Simulation summary

Co-Pt-Ag-Al compound CoPtAg2Al4 (No. 99) / SevenNet-0 (machine-learned potential) / stiffness matrix element C11 135.7 GPa / stiffness matrix element C12 103.0 GPa / stiffness matrix element C13 95.51 GPa / stiffness matrix element C33 129.6 GPa / stiffness matrix element C44 -1.25 GPa
PbHgSe<sub>2</sub> (#122) / PET-MAD-S 1.6 (machine-learned potential) (remark: doubtful: the cell is unstable against strain in DFT) / stiffness matrix element C11 47.51 GPa / stiffness matrix element C12 39.70 GPa / stiffness matrix element C13 37.16 GPa / stiffness matrix element C33 34.77 GPa / stiffness matrix element C44 -5.72 GPa
TiCoC2 (P4/nmm) / MACE-MPA-0 (machine-learned potential) / stiffness matrix element C11 245.9 GPa / stiffness matrix element C12 178.3 GPa / stiffness matrix element C13 60.72 GPa / stiffness matrix element C33 199.8 GPa / stiffness matrix element C44 -26.92 GPa
Sr<sub>3</sub>Ga<sub>2</sub>Se<sub>6</sub> (#139) / MACE-MPA-0 (machine-learned potential) / stiffness matrix element C11 47.25 GPa / stiffness matrix element C12 47.84 GPa / stiffness matrix element C13 26.41 GPa / stiffness matrix element C33 83.71 GPa / stiffness matrix element C44 -1.95 GPa
Ba2LaTaO6 (R-3) / DFT-r2SCAN (remark: doubtful: the cell is unstable against strain in DFT) / stiffness matrix element C11 162.7 GPa / stiffness matrix element C12 159.6 GPa / stiffness matrix element C13 92.72 GPa / stiffness matrix element C33 180.4 GPa / stiffness matrix element C44 -7.86 GPa